First-principles data

With MACE-MPA-0 (machine-learned potential), we obtain for orthorhombic Hf3TiIn (Imm2) a bulk modulus K of 105 GPa.
Calculations on Ga3As2Sb (P3m1) with r2SCAN yield a bulk modulus K of 63 GPa.
Calculations on SrPdAl3 (I4mm) with HSE06 yield a bulk modulus K of 71 GPa.
With PBEsol, we obtain for Al4NP3 (Amm2) a bulk modulus K of 98 GPa.
With PBEsol, we obtain for rhombohedral PbMgSSe (R3m) a bulk modulus K of 63 GPa.
With PBEsol, we obtain for TaMoW2 (P2/m) a bulk modulus K of 285 GPa.
With PBEsol, we obtain for orthorhombic Ir6Zn3ZrAl2 (Immm) a bulk modulus K of 237 GPa.
With PET-MAD-S 1.6 (machine-learned potential), we obtain for tetragonal CaScTaPt2 (I-4m2) a bulk modulus K of 108 GPa.
Calculations on tetragonal HfIr2Si2 (I4/mmm) with HSE06 yield a bulk modulus K of 239 GPa.
Calculations on tetragonal Li5PS (P4/mmm) with PET-MAD-S 1.6+D3(BJ) (machine-learned potential) yield a bulk modulus K of 43 GPa.
Calculations on cubic LiBa2NbO6 (Fm-3m) with MACE-MPA-0 (machine-learned potential) yield a bulk modulus K of 78 GPa.
Calculations on RbLi2Bi (Fm-3m) with PET-OMAD-S (machine-learned potential) yield a bulk modulus K of 21 GPa.